Task: estimate the HSE06+D3(BJ) result for Hf₂ZrV₂Se₁₀ (C2/m).
Answer: computed energy band gap 0.00 eV